{"compound": "TiIrZnGa", "space_group": "F-43m", "system": "(110) surface, 6.5 Å film", "method": "HSE06 hybrid DFT", "remark": "doubtful", "WF [eV]": 4.44}
{"compound": "tetragonal Y4TaN5", "space_group": "I4", "method": "DFT (PBEsol)", "C33 [GPa]": 269.7, "C44 [GPa]": 122.8, "Voigt-Reuss-Hill Poisson ratio ν_VRH": 0.193, "vL (polycrystal) [km s⁻¹]": 6.786, "transverse acoustic velocity vT in polycrystalline form [km s⁻¹]": 4.184, "elastic Debye temperature θD [K]": 579.5}
{"compound": "orthorhombic Co4PtNi3", "space_group": "Pmma", "method": "r2SCAN meta-GGA", "average DOS within approximately ±0.4 eV of the Fermi level [states/eV per atom]": 0.812, "spin polarization P close to the Fermi level [%]": -67.65, "max. atomic spin moment ms [μB]": 2.059}
{"compound": "HgGa2Se3Te", "space_group": "P1", "system": "neutral Te vacancy, 35-atom cell", "method": "DFT (PBEsol)", "calculated largest energy gap near the Fermi level [eV]": 1.094, "calculated energy separation between the highest filled and lowest empty states [eV]": 1.094}
{"compound": "orthorhombic V11Cr", "space_group": "Cmmm", "method": "r2SCAN+rVV10", "atomic volume [Å3/atom]": 13.0}
{"compound": "hexagonal YFe6Si6", "space_group": "P6/mmm", "system": "gallium dopant on a silicon site (Ga_Si) (site 2 of 3), 1/18 substitution", "method": "BEEF-vdW", "average DOS within approximately ±0.4 eV of the Fermi level [states/eV per atom]": 0.823, "spin polarization P close to the Fermi level [%]": -35.49, "net spin magnetic moment per cell [μB]": 24.19, "max. atomic spin moment ms [μB]": 1.489}
{"compound": "γ-SrRh2As2", "system": "(101) facet, film thickness 19.1 Å", "method": "r2SCAN meta-GGA", "WF [eV]": 4.29}
{"compound": "tetragonal PdCuZn2", "space_group": "P4/mmm", "system": "silver dopant on a palladium site (Ag_Pd), 1/8 substitution", "method": "DFT (PBEsol)", "average DOS within approximately ±0.4 eV of the Fermi level [states/eV per atom]": 0.312}
{"compound": "monoclinic NbW4", "space_group": "C2/m", "system": "(100) facet, film thickness 13.0 Å", "method": "DFT (PBEsol)", "E_surf [J m⁻²]": 3.81}
{"compound": "monoclinic ordered Sn0.2Ge0.8", "space_group": "Cm", "system": "neutral vacancy on the germanium sublattice (V_Ge) (site 3 of 8), supercell size: 30 atoms", "method": "r2SCAN+rVV10", "remark": "doubtful: a label or description may not fit the structure that was computed", "average DOS within approximately ±0.4 eV of the Fermi level [states/eV per atom]": 0.207}
{"compound": "tetragonal zinc silicate", "space_group": "I-42d", "method": "TASK", "calculated largest energy gap near the Fermi level [eV]": 4.665, "calculated energy separation between the highest filled and lowest empty states [eV]": 4.665, "measured": "Zn2SiO4 (willemite, R-3): band gap = 5.4 eV"}
{"compound": "hexagonal ordered Zr3Ga0.5Al0.5", "space_group": "P-6m2", "system": "neutral gallium-on-zirconium antisite (Ga_Zr) (site 1 of 2), supercell size: 48 atoms", "method": "r2SCAN+SOC", "average DOS within approximately ±0.4 eV of the Fermi level [states/eV per atom]": 0.817}
{"compound": "orthorhombic KNa2P", "space_group": "Pmmn", "system": "(010) facet, film thickness 12.8 Å", "method": "PBEsol+D3(BJ)-ATM", "electron affinity [eV]": 2.14}
{"compound": "trigonal HfZr2PtTe8", "space_group": "P3m1", "system": "antimony dopant on a tellurium site (Sb_Te) (site 3 of 8), 1/32 substitution", "method": "vdW-DF-C09", "remark": "doubtful: it includes the strain energy of another functional's geometry", "substitution energy [eV]": 1.27}
{"compound": "tetragonal IrIn3", "space_group": "P42/mnm", "system": "thallium dopant on an indium site (Tl_In) (2-fold site), 1/24 substitution", "method": "r2SCAN+SOC", "average DOS within approximately ±0.4 eV of the Fermi level [states/eV per atom]": 0.303}
{"compound": "Tl2AlF5", "space_group": "Cmcm", "method": "HSE06 hybrid DFT", "calculated largest energy gap near the Fermi level [eV]": 5.045, "calculated energy separation between the highest filled and lowest empty states [eV]": 5.045}